DFT results

bare monoclinic HfO2(-111), reaction AlCl3 → AlCl2* + Cl* (dissociative adsorption), 1.31 nm² cell
functional: r2SCAN+rVV10
calculated gap of the thin slab with its surface states (before the step): 4.52 eV
calculated gap of the thin slab with its surface states (with the products adsorbed): 4.51 eV